DFT results

formula & case & method & remark & stable charge state q [e] \\
\hline
an extra Al atom in amorphous Sc2O3 & Fermi level at mid-gap & PBEsol on r²SCAN geometries & not checked against measurements; a learned potential made the glass & 3 \\